Calculated properties

## thermal ALD of CuAl2 on Al/Cu-terminated θ-CuAl2(101) from Cu(hfac)2, then Al(C2H5)3, doses: 10 Pa for 2 s then 100 Pa for 10 s, with 5 s purges, hfac: hexafluoroacetylacetonate
a mean-field microkinetic model on r2SCAN+rVV10//rev-vdW-DF2 (worse than guessing on published processes) results
remark: this model missed its lab check; the precursor already loosens a ligand as it lands; the model has no sink for the precursor's carbon, so any that stays limits growth; saturation is unsure, as dense layers rebuild the surface; no growth of CuAl2, with solid AlF3 favoured; that may be false, as this functional puts deposition too far uphill
net Al growth per cycle (100 °C): 0.00 atoms/nm²
net Cu growth per cycle (100 °C): 0.00 atoms/nm²

## HF<sub>2</sub>⁻-induced Si–C bond scission in Si(CH<sub>3</sub>)(OH)<sub>2</sub>–CH<sub>3</sub> (low-k OSG cluster model) in aqueous solution, plus 3 explicit H2O, etchant conc. 1 M, proceeding associatively
B3LYP-D4/C-PCM results
remark: this method missed its lab check
Gibbs energy rise at 25 °C (between the two points that set ωB97M-V's barrier): 181.7 kJ/mol

## aqueous conversion of [Ni(C3H4N2)2(OH)(H2O)3]⁺ (octahedral, triplet, ligand bound by 2 ring N, protonated at ring N ×2) to [Ni(C3H3N2)(C3H4N2)(H2O)4]⁺ (octahedral, triplet, ligand bound by 2 ring N, protonated at ring N), balanced by liquid water; ligand, in any protonation state: imidazole
ωB97M-V/SMD//B3LYP-D4 with 12 explicit outer waters and a learned potential's vibrations results
remark: not checked against measurements; unsure by about 10 kJ/mol
standard Gibbs energy change at 25 °C: 16.0 kJ/mol

## hydroxylated (001) face of anatase-phase TiO<sub>2</sub> bearing 4.7 terminal OH groups per square nanometer, C atom (in C8H26N4Zr; bonded to 3 H and N; one of 8 alike) of reacted Zr(NMe2)4 (turned into C8H26N4Zr (with H2 from the slab, on O)), 0.78 nm⁻² coverage
PBEsol ΔSCF on r2SCAN+rVV10 geometries results
remark: not checked against measurements; the real surface's full reconstruction is left out; other products may be lower
core-level C 1s binding-energy shift (relative to C bonded to 3 H and N in gaseous Zr(NMe2)4, a mean over 8 such atoms): 0.25 eV

## (101) surface of α-cristobalite SiO<sub>2</sub> with 4.9 Q³ silanols/nm², band of the skeletal bend at CH bonded to two C and Hf (the lower in wavenumber of 2 such; 2 modes per cell) at the reacting site before the step O-Hf(C5H5)(OH)2* + H2O → O-Hf(OH)3* + CpH (earlier: HfCp(NMe2)3 binds at O-H and loses NMe2 as HNMe2, then H2O replaces the grafted group's NMe2 with OH, releasing HNMe2 (twice)), cell area 1.6 nm²
rev-vdW-DF2 results
remark: such values missed their lab check in r2SCAN+rVV10
harmonic wavenumber (intensity-weighted mean): 608 cm-1

## the reaction Ru(MeCp)2* → Ru(cyclo[C(CH2)CHCHCHCH])(MeCp)* + H* on Ru(0001) precovered with 10.1 H per nm², 1.59 nm² cell
RPBE//rev-vdW-DF2 results
remark: the search may have missed a lower arrangement of the layer; any barrier to entering the layer is left out
energy of the transition state relative to the gas-phase reactant: 1.50 eV

## α-alumina, Zr<sub>Al</sub>-N<sub>O</sub> pair, charge -1, spin 1/2, about C1 symmetry, nucleus: Zr with 1 N at 2.06 Å and 5 O at 2.07 to 2.22 Å, part of the defect and with the most spin
DD-PBE0 on HSE06 geometries results
remark: not checked against measurements; the sign means little, as η is near 1
quadrupole coupling eQVzz/h of ⁹¹Zr: -24.4 MHz

## MoN(PF<sub>3</sub>)<sub>3</sub>* → MoN(PF<sub>3</sub>)<sub>2</sub>* + PF<sub>3</sub>* on the Mo/N-terminated β-Mo<sub>2</sub>N(001) surface
r2SCAN+rVV10//rev-vdW-DF2 results
remark: the same calculation in rev-vdW-DF2 missed its lab check; the program warned about an electronic state
activation barrier from the adsorbed reactant: 0.86 eV